intermetallic Pd₅AuZn₆ (space group Cmmm, no. 65) | r²SCAN | bulk resistivity times mean free path along the axis where the product is largest: 14.9 ×10⁻¹⁶ Ω m²
intermetallic Mg₂Pd₅ (space group C2/c, no. 15) | r²SCAN | Bader volume averaged over Mg sites: 5.5 Å3 | Bader volume averaged over Pd sites: 19.2 Å3
intermetallic TiMnIr₂ (space group P4/mmm, no. 123) | r²SCAN | Mn quadrupolar coupling constant C_Q (absolute value): 8.21 MHz | highest pure quadrupole resonance frequency of manganese: 2.46 MHz
MnAu8Ga2 (space group P-1) | r²SCAN | average QTAIM charge of Mn: 1.09 e | average QTAIM charge of Au: -0.33 e | average QTAIM charge of Ga: 0.78 e